DFT results

The (100) surface of RuTi [Pm-3m] (15.3 Å slab, relaxed in the 1×1 cell, cut between atomic planes 1.53 Å apart, with Ti outermost on one side and Ru on the other, on the side cut with Ti outermost, for the outermost Ti atom) was studied in r2SCAN (remark: r2SCAN probably overstates the clean faces' magnetism), where its outward displacement from the ideal bulk position equals -0.05 angstrom, its in-plane displacement from the bulk position equals 0.00 angstrom, its net Bader charge equals 1.00 e, its closest Ti-Ru contact equals 2.591 angstrom and its atomic magnetic moment equals 0.63 μ_B.